First-principles data

[RPBE//rev-vdW-DF2] SiH2N(CH3)2 adsorbed on Mo(321) (remark: the same calculation in rev-vdW-DF2 missed its lab check): formation energy relative to CH4(g), NH3(g), SiH4(g) and H2(g) = 0.27 eV
[r²SCAN+rVV10//rev-vdW-DF2] Si2 adsorbed on Al-terminated Al3Ta(110) (remark: the same calculation in rev-vdW-DF2 missed its lab check): E_form using SiH4 gas and H2 gas as references = 0.27 eV
[RPBE//rev-vdW-DF2] CHC adsorbed on Co/Si-terminated CoSi(100) precovered with 12.8 Si per nm², 1.17 nm² cell (remark: the same calculation in rev-vdW-DF2 missed its lab check on clean surfaces): E_form using CH4 gas and H2 gas as references = 3.97 eV, ΔE_ads relative to the clean surface (positive = weaker adsorption) = 0.20 eV
[rev-vdW-DF2] Mo((CH3)3CN)2(N(CH3)2)(NH) adsorbed on Mo/N-terminated β-Mo2N(001) (remark: this method missed its lab check; the program warned about an electronic state): E_f (vs. Mo(s), CH4(g), NH3(g), H2(g)) = 3.26 eV
[r²SCAN+rVV10//rev-vdW-DF2] CCCHCC(ads) on Al-terminated CuAl2(001), θ phase (remark: the same calculation in rev-vdW-DF2 missed its lab check): E_form using CH4 gas and H2 gas as references = 8.84 eV
[HISS] interstitial O in amorphous In-Zn oxide (In:Zn = 2:1), at a site where it rests at charge 0 as a peroxide ion, with O bonded to Zn at 2.02 Å, In at 2.31 Å, and O bonded to In at 2.12 Å, Zn at 2.15 Å, Zn at 2.16 Å, Fermi level at the conduction band minimum, against ½O2 (remark: a learned potential made the glass; not checked against measurements, and a related check on crystals missed; one site in one model): defect formation energy, q = 0 = 0.75 eV, defect formation energy, q = -2 = -1.21 eV
[HSE06] one added water molecule (whole or as two hydroxyls) in amorphous In-Ga-Zn oxide (In:Ga:Zn = 2:3:1), mean over sites beside voids, Fermi level at the conduction band minimum, against water vapour (remark: a learned potential made the glass; not checked against measurements, and a related check on crystals missed; without dispersion): formation energy (charge 0, as two hydroxyls) = -0.79 eV, formation energy (charge 0, as a whole molecule) = -0.21 eV
[optB88-vdW//rev-vdW-DF2] c-CH2CH2CH2CH2CH2CH/Ir(211) (remark: the same calculation in rev-vdW-DF2 missed its lab check): E_form using CH4 gas and H2 gas as references = 3.11 eV
[r2SCAN] peroxide defect formed by hole self-trapping (charge state +2) in amorphous In-Ga-Zn-O (In:Ga:Zn = 2:1:2), in a few-Å radius around an O site at the VB edge (original nearest neighbors Zn 1.85 Å, Zn 1.90 Å, In 2.11 Å), E_F at the CB edge, perfect film as reference (remark: a learned potential made the glass; not checked against measurements, and a related check on crystals missed; one site in one model): defect formation energy, q = +2 = 2.11 eV
[r2SCAN] substitutional Cl at the O site in a-InGaZnO with In:Ga:Zn = 5:1:3, at an O site originally bonded to In at 2.07 Å, Zn at 2.15 Å, In at 2.23 Å, In at 2.34 Å, Fermi level at the conduction band minimum, against ½Cl2 and ½O2 (remark: a learned potential made the glass; not checked against measurements; one site in one model; may include the glass's own relaxation): defect formation energy, q = +1 = 0.11 eV
[HSE06] interstitial molecular N2 in amorphous indium zinc oxide (In:Zn = 5:1), at a site beside a void where it rests at charge 0 as an N2 molecule, with N bonded to In at 2.53 Å, and N bonded to In at 2.57 Å, Fermi level at the conduction band minimum, against N2 gas (remark: a learned potential made the glass; not checked against measurements; without dispersion; one site in one model; includes a lasting rearrangement of the glass): defect formation energy, q = 0 = 1.43 eV
[HISS] oxygen vacancy near the a-SiO2/a-InGaZnO4 interface, a-InGaZnO4, 1.2 Å from interface 2, 3-In-bonded site, E_F at a-InGaZnO4 VBM, chemical potential from the O2 molecule (remark: one site in one model; not checked against measurements): formation energy (q = +1) = 1.24 eV, formation energy (q = 0) = 3.54 eV
[r²SCAN+rVV10//rev-vdW-DF2] CHCHCH adsorbate on TaSi2(10-12), Si-terminated (remark: the same calculation in rev-vdW-DF2 missed its lab check): E_form using CH4 gas and H2 gas as references = 2.51 eV
[RPBE//rev-vdW-DF2] Ru(10-11) slab carrying adsorbed Ru(cyclo[CCHCHCHCH]) (remark: the same calculation in rev-vdW-DF2 missed its lab check): formation energy relative to Ru(s), CH4(g) and H2(g) = 6.60 eV
[rev-vdW-DF2] chain-C6 adsorbed on Si-terminated tetragonal WSi2(112), chain-C6: a chain of bare carbon atoms (remark: this method missed its lab check): E_form using CH4 gas and H2 gas as references = 9.87 eV
[optB88-vdW//rev-vdW-DF2] CCHCHC/TiN(100) with mixed N/Ti termination (remark: the same calculation in rev-vdW-DF2 missed its lab check): E_form using CH4 gas and H2 gas as references = 6.93 eV